r2SCAN+U gives Li4Ni3Ti5O16 (space group P21, no. 4) (remark: the magnetic order is undecided) a net moment of 0.14 μB per atom.
r²SCAN gives KGe3As3 (space group Pnma) a net moment of 0.00 μB per atom.
r²SCAN gives In5Te (space group Cm, no. 8) a net moment of 0.00 μB per atom.
PBE0 predicts that orthorhombic dysprosium orthoaluminate (remark: 4f moments left out) has a net moment of 0.00 μB per atom.
r²SCAN predicts that Ba5Zn3Ga2Pb (space group P-6m2) has a net moment of 0.00 μB per atom.
r2SCAN+rVV10 predicts that Sc2TlC (space group P63/mmc) has a net moment of 0.00 μB per atom.
r2SCAN+U gives Sr4Fe3O10 (space group I4/mmm, no. 139) (remark: the magnetic order is undecided) a net moment of 0.71 μB per atom.
r²SCAN gives Cu3NbTe2Se2 (space group Cmm2, no. 35) a net moment of 0.00 μB per atom.
r²SCAN predicts that Si2Se (space group Cmce, no. 64) has a net moment of 0.00 μB per atom.
r²SCAN gives In2V2O7 (space group Fd-3m, no. 227) (remark: the magnetic order is undecided) a net moment of 0.18 μB per atom.
optB86b-vdW gives (XeF2)(N2O4) (space group P-1, no. 2) a net moment of 0.00 μB per atom.
r²SCAN gives Co3Al2Si (space group P4/mmm) a net moment of 0.24 μB per atom.
r²SCAN gives Pr4Mg5Ge6 (space group Cmc21, no. 36) (remark: 4f moments left out) a net moment of 0.00 μB per atom.
HSE predicts that Li2TiO3 (space group C2/m) has a net moment of 0.00 μB per atom.
r2SCAN+rVV10 predicts that monazite-type yttrium(III) phosphate has a net moment of 0.00 μB per atom.
r²SCAN gives SrCaYBiO6 (space group P21, no. 4) a net moment of 0.00 μB per atom.
r2SCAN+U+rVV10 gives MnInBr3 (space group Pnma, no. 62) a net moment of 0.00 μB per atom.
r²SCAN gives double perovskite Ca2MnReO6 a net moment of 0.00 μB per atom.
r²SCAN predicts that La2Ni2Ag (space group Cmmm, no. 65) has a net moment of 0.00 μB per atom.
PBE0 predicts that Ca2Al6O11 (space group Pnnm, no. 58) has a net moment of 0.00 μB per atom.
B3LYP gives MgZnS2 (space group P-4m2) a net moment of 0.00 μB per atom.
r²SCAN predicts that Y3GaN2 (space group P63/mmc, no. 194) has a net moment of 0.00 μB per atom.
HSE gives barium tellurite (space group P21/m, no. 11) a net moment of 0.00 μB per atom.
HSE gives orthorhombic dicalcium stannide a net moment of 0.00 μB per atom.
r²SCAN predicts that Ba3Ti2O7 (space group I4/mmm, no. 139) has a net moment of 0.00 μB per atom.
r²SCAN predicts that Ba2AmZrO6 (space group P4/mmm, no. 123) has a net moment of 0.00 μB per atom.
r2SCAN+U gives delafossite CuGaO2 (space group R-3m) a net moment of 0.00 μB per atom.
r²SCAN gives Ba3Cu4As4 (space group C2/m, no. 12) a net moment of 0.00 μB per atom.
r2SCAN+rVV10 predicts that Zn3BeTe4 (space group P-43m, no. 215) has a net moment of 0.00 μB per atom.
r²SCAN predicts that La3Cu2Ge4 (space group C2/m) has a net moment of 0.00 μB per atom.
r²SCAN gives TiMnFe4 (space group P3m1, no. 156) a net moment of 1.97 μB per atom.
r2SCAN+U gives MgFeCrO4 (space group Imma, no. 74) a net moment of 0.29 μB per atom.